DFT results

LAK on r2SCAN geometries predicts that a Ga atom (bonded to 5 O; 2.51 Å from the defect) at interstitial H (charge -1; as a hydroxyl; nearest metals Ga at 2.4 Å, Ga at 2.5 Å, Ga at 2.5 Å, Ga at 2.6 Å and Ga at 2.9 Å) in Ga2O3 in the amorphous state (remark: such values missed their lab check; a learned potential made the glass; metals trap two of the electrons, and in HSE06 such forms are almost never as stable as charge +1) has a quadrupole coupling C_Q of ⁷¹Ga of 7.1 MHz. HSE06 ΔSCF on r2SCAN geometries gives an O atom (of a hydroxyl; neighbours Ga at 1.97 Å (which has 5 O), In at 2.14 Å (5 O); H at 0.987 Å; 0.99 Å from the defect) at an O vacancy holding two H (charge +2; as one H on metal and a hydroxyl; the missing O was bonded to 3 In and 1 Zn; nearest metals In at 2.1 Å, In at 2.1 Å, In at 2.6 Å, Zn at 2.7 Å and Ga at 3.2 Å) in melt-quenched amorphous InGaZnO4 (quench rate 3 K/ps) (remark: a learned potential made the glass; without the cell's charged background, about 0.2 eV higher per unit of positive charge) a core-level O 1s binding-energy shift (relative to its element's mean in the defect-free film) of 1.17 eV. RPBE//r2SCAN+rVV10 predicts that the reaction Hf* + 4 F* + 3 Ga(NMe2)3(g) → Hf vacancy + HfF(NMe2)3(g) + 3 GaF(NMe2)2(g) at a top Hf atom (originally bonded to 6 F) on HfF4(100) facet (cell area 1.52 nm²) (remark: r2SCAN+rVV10 missed its lab check on which materials etch) has an overall reaction energy per atom removed of 1.83 eV. scalar-relativistic r2SCAN predicts that the Cl–As pair (neutral atoms, isolated) (lowest state found, E_int/V_nn, with V_nn the nuclear repulsion energy) (remark: not checked against measurements) has a screening function (0.2 Å apart) of 0.260, a screening function (0.25 Å apart) of 0.199, a screening function (0.3 Å apart) of 0.155, a screening function (0.35 Å apart) of 0.123, a screening function (0.4 Å apart) of 0.100 and a screening function (0.45 Å apart) of 0.0831.